DFT results

Li₂CuH (R3̄m)
functional: r2SCAN
magnetization M: 0.0 μ_B/atom